Simulation summary

Ge2 Sb4 Se1 Te7 in Cm | HSE06@PBE (remark: doubtful: the step to a band edge, which was taken from another method's bands, may not hold here) | calculated smallest valence-to-conduction band gap at the same k-point: 0.426 eV
Ge1 Hf2, thin (101)-oriented layer, film thickness ~8 Å | PBE | work function Φ: 3.55 eV
Br1 P1 Pt1 in P3m1, neutral phosphorus vacancy, supercell of 27 atoms | r²SCAN+D3(BJ) | mean density of states in a window of roughly ±0.4 eV centred on EF: 0.335 states/eV per atom
ruthenium dioxide in P4₂/mnm, neutral native oxygen interstitial, ruthenium-rich, 24 atoms/cell | r²SCAN+rVV10 (remark: doubtful: it includes the strain energy of another functional's geometry) | formation energy: 4.95 eV